potassium cuprate(III) (space group Cmcm, No. 63), (100) slab, top layer KCuO2, then KCuO2, from the bulk band edges
functional: HSE06
conduction band minimum below the vacuum level: 2.60 eV

K3Ho(PO4)2 (space group P21/m), (100) surface, ending in half a plane of K over O, from the bulk band edges
functional: r2SCAN
remark: 4f levels left out
conduction band minimum below the vacuum level: -1.44 eV

AgMnSnS4 (space group Imma), (011) surface, ending in Sn over Ag, from the bulk band edges
functional: HSE06
conduction band minimum below the vacuum level: 4.45 eV

AsGePZn (001) surface (space group I2_12_12_1, No. 24), top layer half a layer of As, then ZnGe, from the bulk band edges
functional: r2SCAN
conduction band minimum below the vacuum level: 4.08 eV

BeGeSb2 (110) surface (space group I-42d, No. 122), top layer Sb, then BeGe, from the bulk band edges
functional: HSE06
conduction band minimum below the vacuum level: 4.33 eV

thortveitite-type manganese pyroarsenate (110) surface, top layer 2 O, then Mn, from the bulk band edges
functional: HSE06
conduction band minimum below the vacuum level: 3.53 eV

Ba3Cu2O10PtY2 (001) surface (space group C2/m, No. 12), top layer half a layer of O, then Cu, from the bulk band edges
functional: r2SCAN
conduction band minimum below the vacuum level: 3.73 eV

Sn7GeO16 (space group Immm), (100) surface, ending in 4 O over Sn7GeO8, from the bulk band edges
functional: HSE06
conduction band minimum below the vacuum level: 6.25 eV